DFT results

We ran HISS on a C dangling bond (backed by three Si, a C adatom over a second-layer C) near the interface of SiO2 on the polar faces of 4H-SiC (0.4 Å into the amorphous SiO2 from interface 1, the Si face, (0001), of 4H-SiC against SiO2) (remark: one site in one model; the same calculation in HSE06 missed its lab check) and found that its transition level above valence band of 4H-SiC (+1/0) is 2.84 eV.